formula; space group; system; theory; remark; result
monoclinic HfO2; P21/c, no. 14; titanium–oxygen complex (Ti(Hf)–O(i)), charge -2, on the O site with 3 Hf at 2.04 to 2.14 Å, atom: Hf with 8 O at 2.05 to 2.37 Å, 1.9 Å from the defect; PBEsol ΔSCF on r2SCAN geometries; "such values missed their lab check, which had only other elements; the frozen core may make Hf's shifts 10 to 20% too large"; ΔBE(Hf 4f) vs. defect-free bulk -0.57 eV
TiN(001)/a-HfO2/TiN(001) (+5.2 O/nm²); -; "Hf atom (bonded to 7 O at 2.05 to 2.40 Å; 2.5 Å from the defect's centre; 3.5 Å into the amorphous HfO2 from the electrode's outer plane) at an O vacancy (2.1 Å into the amorphous HfO2 from the electrode's outer plane) in a stack"; LAK ΔSCF on r2SCAN geometries; "atoms' shifts narrowly missed their lab check; one small model of the interface; the stack has a lower, rebuilt form; a final state screened by an electron from the metal, up to 1 eV under the poorly screened one; the frozen core made Hf's shifts 21% too large in test molecules"; defect-induced shift in the Hf 4f binding energy of the same atom -0.11 eV